DFT results

formula; case; functional; maximum restoring force on the departing fragment [eV/Å]; elevation gain of the outgoing fragment where the pull-back force peaks [Å]
initially bare Al(111), then modified (added Br: 4.8 per nm²); recoil ejection of AlBr2 from the surface, kick along the outward normal to the group AlBr2 as a whole, which has 1 Al-Al and 1 Al-Br bonds to the surface and whose Al lies 0.98 Å below the highest atom, 0.83 nm² cell at 0 K, one trajectory after a recoil of 4.764 eV, the departing fragment being the kicked atoms with any ligands that hung on them, less any that have broken away; r2SCAN molecular dynamics; 1.73; 2.00
rearranged form of bare monoclinic HfO2(001), then modified (O replaced by S: 8.5 per nm²); recoil ejection of HfS4 from the surface, kick along the outward normal to the group HfS4 as a whole with ligands that it shared with its neighbours, which has 2 Hf-O and 7 S-Hf bonds to the surface and whose Hf lies 1.38 Å below the highest atom, 1.06 nm² cell at 0 K, one trajectory after a recoil of 17.59 eV, the departing fragment being the kicked atoms with any ligands that hung on them, less any that have broken away; r2SCAN molecular dynamics; 9.62; 0.68